rhombohedral LiScHf2O6 (space group R3), in the unit cell of LiScPb2O6 by DFT-PBEsol -> C33 171.6 GPa, C44 76.91 GPa, νH 0.206, polycrystalline longitudinal elastic wave velocity vl 5.534 km s⁻¹, transverse wave speed cT in a polycrystalline solid 3.366 km s⁻¹, θD^el 476.3 K